DFT results

intermetallic Mn3Rh (space group No. 139) by DFT-r2SCAN → unscreened plasma energy of free electrons 2.81 eV, least unscreened plasma energy over polarisations 2.24 eV, lowest plasmon 10.56 eV, sunlight absorbed by an opaque piece 42 %, daylight through a 10 nm film 16 %, width of hyperbolic range 0.00 eV
dysprosium iridium boride (DyIr3B2) (space group No. 191) by DFT-r2SCAN → volume 13.3 Å³/atom
yttrium scandium aluminum sulfide (YSc2AlS6) (space group No. 146) by DFT-r2SCAN → mean Bader charge (Y) 2.04 e, mean Bader charge (Sc) 1.89 e, mean Bader charge (Al) 2.36 e, mean Bader charge (S) -1.36 e
NiGeF4 (space group No. 31) by r²SCAN+U shifted to the HSE06 gap → refractive index at long wavelengths 1.59, electronic permittivity 2.54, refractive index at 589 nm 1.62, birefringence at long wavelengths 0.009, birefringence at 589 nm 0.013, Abbe number 36
TeSe2 (space group P2) by DFT-HSE06 → calculated band gap 0.87 eV
potassium plutonium oxide (K4PuO5) (space group No. 2) by r²SCAN+U → calculated band gap 1.16 eV
majindeite (Mo3Mg2O8) by r²SCAN+U → electron mass (in the ab plane) 7.4 m_e, electron mass (along c) 14 m_e
Ba(OH)I (space group Pnma) by r²SCAN+rVV10 → hole mass (along a) 1.3 m_e, hole mass (along b) 1.9 m_e, hole mass (along c) 2.7 m_e
intermetallic La3RhZn (space group No. 69) by DFT-r2SCAN → states at the Fermi level 0.78 per eV per atom
iron zinc antimonide (FeZnSb2) (space group No. 164) by DFT-r2SCAN → states at the Fermi level 0.56 per eV per atom
La3Pt2Ge3 (space group Cmcm) by DFT-r2SCAN → mean Bader charge (La) 1.58 e, mean Bader charge (Pt) -1.33 e, mean Bader charge (Ge) -0.69 e
intermetallic MnZn2 (space group No. 189) by DFT-r2SCAN → field gradient Vzz (Mn) -2.78 ×10²¹ V/m², field gradient's asymmetry (Mn) 0.10, quadrupole coupling size (Mn) 22.2 MHz, highest NQR line (Mn) 6.65 MHz
C12H11Cl2HgNOS (space group P-1) by r²SCAN+rVV10 → mean Bader basin volume (Cl) 31.5 Å³
yttrium tin selenide (Y6SnSe5) (space group No. 12) by r²SCAN+rVV10 → mean interband ε2 from 800 to 2500 nm 7.0
copper gallium aluminum oxide (CuGaAlO4) (space group No. 91) by r²SCAN+U → energy above hull 10 meV/atom, density 5.46 g/cm³
Rb10Au4Se (space group R-3m) by DFT-r2SCAN → resistivity times mean free path along worst axis 164 ×10⁻¹⁶ Ω m², spin polarisation of current -7 %